Calculated properties

[r2SCAN] olivine-type NaLuGeO₄: mean Bader effective charge Q_B of Na = 0.88 e, mean Bader effective charge Q_B of Lu = 2.26 e, mean Bader effective charge Q_B of Ge = 2.41 e, mean Bader effective charge Q_B of O = -1.39 e
[r2SCAN+U] Ba2YMoO6 (C2/m): mean Bader effective charge Q_B of Ba = 1.58 e, mean Bader effective charge Q_B of Y = 2.20 e, mean Bader effective charge Q_B of Mo = 2.67 e, mean Bader effective charge Q_B of O = -1.34 e
[r2SCAN+U+rVV10] RbTlCo₂Br₆ (C2/c, No. 15): mean Bader effective charge Q_B of Rb = 0.87 e, mean Bader effective charge Q_B of Tl = 0.67 e, mean Bader effective charge Q_B of Co = 1.09 e, mean Bader effective charge Q_B of Br = -0.62 e
[r2SCAN+rVV10] GaSb-I: mean Bader effective charge Q_B of Ga = 0.37 e, mean Bader effective charge Q_B of Sb = -0.37 e
[r2SCAN+rVV10] Ca₂SnBi₆ (C2/m, No. 12): mean Bader effective charge Q_B of Ca = 1.35 e, mean Bader effective charge Q_B of Sn = -0.37 e, mean Bader effective charge Q_B of Bi = -0.39 e
[r2SCAN] SrRu₂Ge₂B (P4/mmm, No. 123): mean Bader effective charge Q_B of Sr = 1.37 e, mean Bader effective charge Q_B of Ru = -0.32 e, mean Bader effective charge Q_B of Ge = -0.23 e, mean Bader effective charge Q_B of B = -0.26 e
[r2SCAN] MgZnAl (Imma, No. 74): mean Bader effective charge Q_B of Mg = 1.55 e, mean Bader effective charge Q_B of Zn = -1.22 e, mean Bader effective charge Q_B of Al = -0.33 e
[r2SCAN] LaNi₃PdB (P6/mmm, No. 191): mean Bader effective charge Q_B of La = 1.47 e, mean Bader effective charge Q_B of Ni = -0.18 e, mean Bader effective charge Q_B of Pd = -0.59 e, mean Bader effective charge Q_B of B = -0.34 e
[r2SCAN+rVV10] Cs₂PoO₃ (P-3, No. 147): mean Bader effective charge Q_B of Cs = 0.85 e, mean Bader effective charge Q_B of Po = 1.98 e, mean Bader effective charge Q_B of O = -1.23 e
[r2SCAN] LaMgAg₂Al₂ (P-3m1, No. 164): mean Bader effective charge Q_B of La = 1.46 e, mean Bader effective charge Q_B of Mg = 1.56 e, mean Bader effective charge Q_B of Ag = -1.90 e, mean Bader effective charge Q_B of Al = 0.39 e
[r2SCAN] ZnTi₆N₄ (Cmcm, No. 63): mean Bader effective charge Q_B of Zn = -1.61 e, mean Bader effective charge Q_B of Ti = 1.51 e, mean Bader effective charge Q_B of N = -1.87 e
[r2SCAN+rVV10] (NH₄)₂Mg(SO₄)₂·6H₂O (P2₁/c, No. 14): mean Bader effective charge Q_B of N = -1.20 e, mean Bader effective charge Q_B of H = 0.59 e, mean Bader effective charge Q_B of Mg = 1.78 e, mean Bader effective charge Q_B of S = 4.07 e, mean Bader effective charge Q_B of O = -1.38 e
[r2SCAN+rVV10] Hg3In2Se6 (R3): mean Bader effective charge Q_B of Hg = 0.41 e, mean Bader effective charge Q_B of In = 1.14 e, mean Bader effective charge Q_B of Se = -0.58 e
[r2SCAN] LiCeSbO (P4/nmm, No. 129): mean Bader effective charge Q_B of Li = 0.85 e, mean Bader effective charge Q_B of Ce = 2.01 e, mean Bader effective charge Q_B of Sb = -1.57 e, mean Bader effective charge Q_B of O = -1.30 e
[r2SCAN+U] K₃U₂NpO₉ (P-3m1, No. 164): mean Bader effective charge Q_B of K = 0.85 e, mean Bader effective charge Q_B of U = 2.84 e, mean Bader effective charge Q_B of Np = 2.72 e, mean Bader effective charge Q_B of O = -1.22 e
[r2SCAN] NiZnGe (I4/mmm): mean Bader effective charge Q_B of Ni = -0.39 e, mean Bader effective charge Q_B of Zn = 0.24 e, mean Bader effective charge Q_B of Ge = 0.15 e